## a-In–Ga–Zn–O with cation ratio In:Ga:Zn = 3:2:1, In atom (with a share of the trapped electrons; neighbours O at 2.18, 2.19 and 2.36 Å; nearest metal Zn at 3.01 Å; 2.35 Å from the defect) at an O vacancy holding one H (charge -1; as H on metal; the missing O was bonded to 4 In; nearest metals In at 1.9 Å, In at 2.1 Å, In at 2.4 Å, In at 2.9 Å and Ga at 3.5 Å)
DFT-r2SCAN results
remark: such values missed their lab check, which had only other elements; a learned potential made the glass; it may ionize in a larger cell; metals trap two of the electrons, and in HSE06 such forms are almost never as stable as charge +1
quadrupole coupling C_Q of ¹¹⁵In: -283 MHz
field-gradient asymmetry η: 0.63

## amorphous In-Ga oxide (In:Ga = 2:1), In atom (bonded to 5 O; 3.55 Å from the defect) at an O vacancy holding one H (charge +1; as H on metal; the missing O was bonded to 2 In and 1 Ga; nearest metals In at 1.9 Å, Ga at 2.0 Å, In at 2.5 Å, In at 3.4 Å and In at 3.4 Å)
LAK on r2SCAN geometries results
remark: such values missed their lab check, which had only other elements; a learned potential made the glass
quadrupole coupling C_Q of ¹¹⁵In: 331 MHz

## a-In$_{2}$O$_{3}$, In atom (bonded to 5 O; 3.61 Å from the defect) at interstitial H (charge -1; as H on metal; nearest metals In at 1.9 Å, In at 2.0 Å, In at 2.8 Å, In at 3.3 Å and In at 3.6 Å)
LAK on r2SCAN geometries results
remark: such values missed their lab check, which had only other elements; a learned potential made the glass; usually not the lowest form at this charge
quadrupole coupling C_Q of ¹¹⁵In: 253 MHz

## amorphous In-Ga-Zn oxide (In:Ga:Zn = 2:1:2), In atom (neighbours O at 2.00, 2.06, 2.14, 2.19 and 2.33 Å; nearest metal Zn at 2.84 Å; 2.23 Å from the defect) at an O vacancy (charge +2; the missing O was bonded to 2 In and 1 Ga; nearest metals Ga at 2.0 Å, In at 2.2 Å, In at 2.5 Å, Ga at 3.3 Å and Zn at 3.6 Å)
LAK on r2SCAN geometries results
remark: such values missed their lab check, which had only other elements; a learned potential made the glass; includes a lasting rearrangement of the glass
quadrupole coupling C_Q of ¹¹⁵In: -349 MHz
field-gradient asymmetry η: 0.25

## amorphous oxide of In and Zn in the atomic ratio 5:1, In atom (neighbours O at 2.15, 2.17, 2.19, 2.26 and 2.42 Å; H at 1.86 Å; nearest metal In at 3.28 Å; 1.86 Å from the defect) at interstitial H (charge -1; as H on metal; nearest metals In at 1.9 Å, In at 2.0 Å, Zn at 2.7 Å, In at 2.9 Å and In at 3.5 Å)
LAK on r2SCAN geometries results
remark: such values missed their lab check, which had only other elements; a learned potential made the glass; usually not the lowest form at this charge; includes a lasting rearrangement of the glass
quadrupole coupling C_Q of ¹¹⁵In: 235 MHz
field-gradient asymmetry η: 0.54

## a-In–Ga–Zn–O with cation ratio In:Ga:Zn = 10:1:1, In atom (bonded to 6 O; to 5 O without the defect; 2.98 Å from the defect) at an O vacancy holding two H (charge +2; as one H on metal and a hydroxyl; the missing O was bonded to 3 In and 1 Ga; nearest metals Ga at 1.8 Å, In at 2.2 Å, In at 2.5 Å, In at 2.8 Å and In at 3.6 Å)
DFT-r2SCAN results
remark: such values missed their lab check, which had only other elements; a learned potential made the glass; includes a lasting rearrangement of the glass; the sign means little, as η is near 1
quadrupole coupling C_Q of ¹¹⁵In: -202 MHz
field-gradient asymmetry η: 0.91

## amorphous In-Zn oxide (In:Zn = 2:1), In atom (bonded to 6 O; 3.60 Å from the defect) at an O vacancy (charge 0; the missing O was bonded to 2 In and 1 Zn; nearest metals In at 1.5 Å, In at 1.9 Å, Zn at 2.1 Å, Zn at 3.6 Å and In at 3.6 Å)
LAK on r2SCAN geometries results
remark: such values missed their lab check, which had only other elements; a learned potential made the glass; includes a lasting rearrangement of the glass
quadrupole coupling C_Q of ¹¹⁵In: 169 MHz

## amorphous oxide of In and Ga in the atomic ratio 1:2, In atom (bonded to 6 O at 2.08 to 2.45 Å), defect-free, quenched sample 5
DFT-r2SCAN results
remark: such values missed their lab check, which had only other elements; a learned potential made the glass
quadrupole coupling C_Q of ¹¹⁵In: -261 MHz
field-gradient asymmetry η: 0.26